DFT results

When the (30-32) surface of InCrTeO6 in P321 is calculated with r2SCAN+U+rVV10, the IE (semilocal DFT) is 6.79 eV and the electron affinity χ from a semilocal functional is 4.62 eV.
When Zn4BeS5 in I-4 is calculated with DFT (r2SCAN), the calculated energy band gap is 3.24 eV.
When the (102̄) surface of wurtz-kesterite Li₂ZnSnS₄ is calculated with r2SCAN+rVV10, the surface energy per unit area is 0.63 J m⁻².
When cubic DyAl in Pm3̄m is calculated with DFT (r2SCAN) (remark: 4f moments left out), the net magnetization is 0.00 μB/atom.
We ran r2SCAN+rVV10 on the (0001) surface of rhombohedral Sn₄P₂S in R3̄m and found that its surface energy per unit area is 0.42 J m⁻².
We ran DFT (r2SCAN) on triclinic Zn₁₅RuO₁₆ in P1 (remark: the magnetic order is undecided) and found that its net magnetization is 0.12 μB/atom.
When monoclinic NaCuZnGa₃ in C2/m is calculated with DFT (r2SCAN), the atomic volume is 17.8 A^3/atom.
In experiments on BaTiO3 (P63/mmc), the density is 5.806 g/cm³ (hexagonal). When h-BaTiO₃ is calculated with DFT (r2SCAN), the ρ is 5.86 g/cm^3, the energy relative to competing phases is 8 meV/atom and the cohesive energy per atom is 6.45 eV atom⁻¹.
When cubic Ni₂Zn₃Si in Fd3̄m is calculated with DFT (r2SCAN), the atomic volume is 12.4 A^3/atom.
We ran DFT (r2SCAN) on trigonal PbPt₂O₆ in P3̄1m and found that its lowest formation energy of an AB + BA antisite defect pair is 1.93 eV.
We ran r2SCAN's bands with HSE06's correction to the gap (with spin-orbit coupling) on orthorhombic KAlSb₄ in Pnma (temperature: 300, doping: 20) and found that its calculated band gap (+) or band overlap (−) with spin–orbit coupling is 0.64 eV.
We ran r2SCAN+U on the (010) surface of BaMnF4 in Cmc21 and found that its surface energy per unit area is 0.38 J m⁻².